Calculated properties

compound & space group & case & functional & result \\
\hline
AuGaTe$_2$ (11-20) & R3m & d$_{slab}$ = 8.9 Å & PBEsol & average nearest-neighbour interatomic distance 2.622 Å; slab thickness between the outermost nuclei 7.835 Å; shortest interatomic distance d$_{min}$ 2.569 Å \\
Sb₂SSeTe & #6 & freestanding sheet, thickness 1 layer & PBE+D3(BJ) & average nearest-neighbour interatomic distance 2.757 Å; distance between the outermost atomic planes 7.326 Å; unit-cell parameter a 4.040 Å; lattice parameter b 6.984 Å \\